## a-HfO2 between two TiN(001) contacts, Ti atom (bonded to 5 N at 2.00 to 2.16 Å and 1 F at 2.17 Å; bonded to the added F; in the electrode's outer plane) at F on O's site (2.0 Å into the amorphous HfO2 from the electrode's outer plane) in a stack
PBEsol ΔSCF on r²SCAN geometries results
remark: atoms' shifts narrowly missed their lab check; one small model of the interface; the stack has a lower, rebuilt form
defect-induced shift in the Ti 2p binding energy of the same atom: -0.16 eV
Ti 2p core-level shift in the initial-state approximation, with respect to the same atom in the absence of the defect: -0.16 eV
final-state (screening) contribution to the Ti 2p binding energy shift relative to the same atom in the defect-free structure: 0.00 eV

## amorphous Al2O3 film with TiN(001) top and bottom electrodes and 5.2 × 10¹⁴ cm⁻² of extra oxygen, Ti atom (bonded to 5 N at 1.94 to 2.14 Å and 1 O at 2.17 Å; bonded to the added O; 2.2 Å into the electrode from the electrode's other outer plane) at O on N's site (4.3 Å into the electrode from the electrode's outer plane) in a stack
r²SCAN ΔSCF results
remark: atoms' shifts narrowly missed their lab check; one small model of the interface; the stack has a lower, rebuilt form
defect-induced shift in the Ti 2p binding energy of the same atom: 0.11 eV

## a-HfO2 between two Ti3AlC(001) contacts, Ti atom (bonded to 2 C at 2.08 to 2.09 Å, 1 O at 2.08 Å and 2 Al at 2.86 to 2.91 Å; bonded to the added O; 2.1 Å into the electrode from the electrode's other outer plane) at interstitial O (4.0 Å into the electrode from the electrode's outer plane) in a stack
PBEsol ΔSCF on r²SCAN geometries results
remark: atoms' shifts narrowly missed their lab check; one small model of the interface; the stack's own moments are left out
defect-induced shift in the Ti 2p binding energy of the same atom: 0.21 eV
Ti 2p core-level shift in the initial-state approximation, with respect to the same atom in the absence of the defect: 0.18 eV
final-state (screening) contribution to the Ti 2p binding energy shift relative to the same atom in the defect-free structure: 0.03 eV

## rutile (titanium dioxide), platinum substitutional on titanium, charge -2, atom: Ti with 6 O at 1.89 to 2.00 Å, 3.6 Å from the defect
HSE06 ΔSCF on r²SCAN geometries results
remark: such values missed their lab check, which had only other elements; the ground state's spin is unsure; less sure, as charge may have moved towards the hole
Ti 2p core-electron binding energy shift (ΔCEBE) relative to the pristine lattice: -2.85 eV